DFT results

| Crystal | Case | Method | Remark | Passivation energy with atoms taken from or released to H2 and N2 molecules, EF at mid-gap of Si (negative exothermic) [eV] | Passivation reaction energy (negative if exothermic) from NH3 (Fermi level at mid-gap of Si) [eV] |
|---|---|---|---|---|---|
| O vacancy with added H and NH2 near the interface of SiO2 on Si(001) (model 2) | 0.8 Å into the Si from interface 1 | HSE06 | one site in one model; a lower structure may be missing; not checked against measurements | -0.70 | 0.41 |